Calculated properties

When NaSbBr₄ (C2, no. 5) is calculated with r2SCAN+rVV10, the volume is 32 Å³/atom.
We ran r2SCAN+U+rVV10 on K₂LiNiBr₆ (potassium lithium nickel bromide) (R3̄m, no. 166) and found that its calculated band gap is 0.0 eV.
When the Ti-Cr-Cu compound Ti₂CrCu (P4/mmm, no. 123) is calculated with r2SCAN, the absorption of a small sphere in water (400 to 700 nm) is 12 μm²/μm³ and the absorption of a small sphere in water (700 to 1350 nm) is 5.8 μm²/μm³.
When Y₃Sb₂As (I4/mmm, no. 139) is calculated with r2SCAN+rVV10, the shear modulus is 45.2 GPa, the Young's modulus is 111 GPa, the Poisson ratio is 0.23, the density is 5.81 g/cm³, the hydrostatic bulk modulus is 69.8 GPa and the universal anisotropy index is 0.91.
We ran r2SCAN+rVV10 on Ag₂ZrTe₃ (silver zirconium telluride) (C2/m, no. 12) and found that its field gradient Vzz (Zr) is -5.16 ×10²¹ V/m², its field gradient's asymmetry (Zr) is 0.23, its quadrupole coupling size (Zr) is 21.9 MHz and its highest NQR line (Zr) is 6.51 MHz.
When potassium hexafluorobromate (R3̄m, no. 166) is calculated with r2SCAN, the bulk over shear modulus is 2.21, the longitudinal sound speed is 3.23 km/s, the transverse sound speed is 1.72 km/s, the mean sound speed is 1.92 km/s, the Debye temperature is 231 K and the minimum lattice thermal conductivity is 0.61 W/(m K).
When the Hf-Ta-Fe-Co compound HfTaFeCo (F4̄3m, no. 216) is calculated with r2SCAN, the unscreened plasma energy of free electrons is 4.06 eV, the lowest plasmon is 20.08 eV, the sunlight absorbed by an opaque piece is 46 %, the daylight through a 10 nm film is 20 % and the mean interband ε2 from 800 to 2500 nm is 24.
When the Sr-Ca-Al compound SrCaAl₂ (Cmcm, no. 63) is calculated with r2SCAN, the states at the Fermi level per eV per atom of its element (Sr 4d) is 0.55, the states at the Fermi level per eV per atom of its element (Ca 3d) is 0.30 and the states at the Fermi level per eV per atom of its element (Al 3p) is 0.21.
We ran r2SCAN+rVV10 on Ba₂GaSnN (barium gallium tin nitride) (P2₁/m, no. 11) and found that its mean Bader charge (Ba) is 1.32 e, its mean Bader charge (Ga) is 0.18 e, its mean Bader charge (Sn) is -1.12 e and its mean Bader charge (N) is -1.70 e.
We ran r2SCAN on the La-Rh-Ir-Ga compound LaRhIrGa₂ (P4/nmm, no. 129) and found that its calculated band gap with spin-orbit coupling is 0.00 eV.
We ran r2SCAN+rVV10 on C₉H₁₄N₄O (P1̄, no. 2) and found that its electrons per atom (filled shells, N 2p) is 3.7 and its band centre from the valence band top (filled shells, N 2p) is -4.34 eV.
We ran r2SCAN on HfTi5Zn6 (Immm) and found that its field gradient Vzz (Hf) is -2.51 ×10²¹ V/m², its field gradient's asymmetry (Hf) is 0.58, its quadrupole coupling size (Hf) is 205 MHz and its highest NQR line (Hf) is 42.3 MHz.
We ran r2SCAN on the Sc-Ti-Al compound ScTi₂Al₅ (I4/mmm, no. 139) and found that its elastic constant (C11) is 192 GPa, its elastic constant (C12) is 63.9 GPa, its elastic constant (C13) is 58.1 GPa, its elastic constant (C33) is 196 GPa, its elastic constant (C44) is 95.7 GPa and its elastic constant (C66) is 85.3 GPa.
When ScRuB4 (Cmmm) is calculated with r2SCAN, the resistivity times mean free path along worst axis is 29.7 ×10⁻¹⁶ Ω m².
When RbCoVF₆ (rubidium cobalt vanadium fluoride) (C2/c, no. 15) is calculated with r2SCAN+U, the quadrupole coupling size (Co) is 95.5 MHz, the highest NQR line (Co) is 20.0 MHz, the field gradient Vzz (V) is -8.09 ×10²¹ V/m², the field gradient's asymmetry (V) is 0.32, the quadrupole coupling size (V) is 10.2 MHz and the highest NQR line (V) is 2.16 MHz.
When Tl3InSe2 (C2/m) is calculated with r2SCAN+rVV10, the volume is 31 Å³/atom.